First-principles data

Compound  Space group  Case  Theory  Remark  Result
rhombohedral TiTa2NbMo4  R-3m, rhombohedral  -  DFT-r2SCAN  -  volume 16.4 Å³ per atom
hexagonal Mo3VS6Se2  P-6m2, hexagonal  H(i)⁰, 36-atom cell  optB88-vdW+U  -  net spin moment of the cell 2 μB; largest spin moment on one atom 0.812 μB
rhombohedral H3OBr  R3m, rhombohedral  2D sheet, 3 layers  HSE06+D3  doubtful  ionization energy 8.44 eV
TaNiP  Pnma  (100) surface, 9.1 Å film  PET-OMat-S (machine-learned potential)  -  surface energy 2.33 J/m²